Calculated properties

With DFT (r2SCAN), we obtain for LaZrPd$_{6}$ intermetallic [#123] a density of states within about 0.4 eV of the Fermi energy of 0.183 states/eV per atom.

Calculations on a La dopant on a Nb site in C15 NbCo$_{2}$ [#227] (1 in every 8 substituted) with DFT (PBEsol) yield a density of states within about 0.4 eV of the Fermi energy of 1.398 states/eV per atom.

With optB88-vdW, we obtain for a neutral Mo vacancy (site 2 of 3) in VMo3Ga2C2 [P3m1] (32-atom cell) (remark: doubtful: the average over energy may be far from the value at the Fermi level itself, and can even change the other way) a density of states within about 0.4 eV of the Fermi energy of 0.592 states/eV per atom.

With HSE12, we obtain for a neutral vanadium-on-Sb antisite in titanium vanadium antimonide Ti$_{6}$VSb$_{2}$ [#189] (27 atoms/cell) a density of states within about 0.4 eV of the Fermi energy of 0.582 states/eV per atom.

Calculations on the yttrium silicide Y$_{3}$Si [#62] with HSE12s yield a density of states within about 0.4 eV of the Fermi energy of 0.928 states/eV per atom.

Calculations on the neutral Ni self-interstitial in nickel niobium germanide NiNbGe$_{2}$ [#129] (32 atoms/cell) with DFT (PBEsol) (remark: doubtful: the average over energy may be far from the value at the Fermi level itself, and can even change the other way) yield a density of states within about 0.4 eV of the Fermi energy of 0.597 states/eV per atom.

With rMS-RPBEl, we obtain for Nb$_{2}$CrW$_{2}$ intermetallic [#12] a density of states within about 0.4 eV of the Fermi energy of 0.611 states/eV per atom.

With PBEsol+SOC, we obtain for a Mn dopant on a Fe site in europium iron phosphide EuFe$_{4}$P$_{12}$ [#204] (1 in every 8 substituted) a density of states within about 0.4 eV of the Fermi energy of 0.652 states/eV per atom, a net spin magnetisation per cell of 14.35 μ_B, a largest local spin magnetic moment μ$_{spin}$ of 6.305 μ_B and a max. abs. orbital moment on a single atom of 0.473 μ_B.

Calculations on Mg$_{2}$ZrIr$_{3}$ intermetallic [#65] with BEEF-vdW yield a density of states within about 0.4 eV of the Fermi energy of 0.306 states/eV per atom.

Calculations on a neutral missing Pd atom (5-fold site) in Ba$_{2}$CaPd$_{3}$Bi$_{4}$ intermetallic [#115] (30 atoms/cell) with HISS yield a density of states within about 0.4 eV of the Fermi energy of 0.420 states/eV per atom.

Calculations on Sc$_{2}$IrNi$_{3}$ intermetallic [#166] with r2SCAN+rVV10 yield a density of states within about 0.4 eV of the Fermi energy of 0.844 states/eV per atom.

Calculations on a W dopant on a Nb site in niobium oxide NbO [#221] (4.17% W doping) with DFT (PBEsol) yield a density of states within about 0.4 eV of the Fermi energy of 0.440 states/eV per atom.

With r2SCAN+SOC, we obtain for a Ca dopant on a Mg site in MgRhPdZn intermetallic [#216] (1 in every 8 substituted) a density of states within about 0.4 eV of the Fermi energy of 0.293 states/eV per atom.

With r2SCAN+SOC, we obtain for a neutral Ga-on-Ca antisite (next to 12 Ag and 4 Ca) in Ca$_{3}$Ag$_{8}$Ga intermetallic [#8] (36 atoms/cell) a density of states within about 0.4 eV of the Fermi energy of 0.391 states/eV per atom.

With DFT (r2SCAN), we obtain for LaNi$_{2}$In intermetallic [#51] a density of states within about 0.4 eV of the Fermi energy of 0.644 states/eV per atom.

With DFT (r2SCAN), we obtain for a 2D sheet of PtPdTe$_{3}$S a density of states within about 0.4 eV of the Fermi energy of 0.452 states/eV per atom.